## MgZnSe2 (Cm), neutral O interstitial, 24-atom cell
DFT-HSE06 results
calculated widest band gap in the vicinity of the Fermi level: 2.875 eV
calculated energy of the lowest unoccupied state relative to the highest occupied state: 2.875 eV

## Ga4PAs2Sb (Pm)
DFT-HSE06 results
calculated widest band gap in the vicinity of the Fermi level: 0.618 eV
calculated energy of the lowest unoccupied state relative to the highest occupied state: 0.618 eV

## PbSn2S2Se (P21), neutral Se-on-S antisite, 24-atom cell
DFT-HSE06 results
calculated widest band gap in the vicinity of the Fermi level: 0.373 eV
calculated energy of the lowest unoccupied state relative to the highest occupied state: 0.373 eV

## rhombohedral CdO3Sn, scandium at the tin position, site fraction 1/8
BEEF-vdW results
calculated widest band gap in the vicinity of the Fermi level: 1.502 eV
calculated energy of the lowest unoccupied state relative to the highest occupied state: 0.000 eV
observed: undoped CdO3Sn (ilmenite, R-3): band gap = 3.07 eV

## Fr5AgSb2 (R-3m)
DFT-HSE06 results
calculated widest band gap in the vicinity of the Fermi level: 0.740 eV
calculated energy of the lowest unoccupied state relative to the highest occupied state: 0.740 eV

## SrPdTe (P63/mmc)
HISS results
calculated widest band gap in the vicinity of the Fermi level: 0.802 eV
calculated energy of the lowest unoccupied state relative to the highest occupied state: 0.802 eV

## Rb2CaNiF6 (Fm-3m), Ga substituting for Ni, 1 in 4
DFT-HSE06 results
calculated widest band gap in the vicinity of the Fermi level: 4.582 eV
calculated energy of the lowest unoccupied state relative to the highest occupied state: 0.000 eV
net spin magnetization integrated over the cell: 5 μB
largest atomic spin magnetic moment: 1.542 μB

## BaHf2O6Pb (Amm2, no. 38), neutral hafnium vacancy, 40-atom host supercell
r²SCANh results
calculated widest band gap in the vicinity of the Fermi level: 2.996 eV
calculated energy of the lowest unoccupied state relative to the highest occupied state: 1.398 eV

## Cs2SnTe4Zn (I-42m, no. 121)
DFT-HSE06 results
calculated widest band gap in the vicinity of the Fermi level: 1.655 eV
calculated energy of the lowest unoccupied state relative to the highest occupied state: 1.655 eV

## InAl3N4 (R3m), Cd substituting for Al (site 1 of 3), 1 in 12
DFT-r2SCAN results
remark: doubtful: the moment doesn't fit the electron count, so bands are partly filled on this k-mesh
calculated widest band gap in the vicinity of the Fermi level: 1.441 eV
calculated energy of the lowest unoccupied state relative to the highest occupied state: 0.000 eV

## CaI6Sr2, 2D sheet
DFT-HSE06 results
calculated widest band gap in the vicinity of the Fermi level: 5.275 eV
calculated energy of the lowest unoccupied state relative to the highest occupied state: 5.275 eV

## benitoite-type BaO9Si4, cadmium at the silicon position (6-fold site), site fraction 1/8
mTASK results
calculated widest band gap in the vicinity of the Fermi level: 7.073 eV
calculated energy of the lowest unoccupied state relative to the highest occupied state: 0.510 eV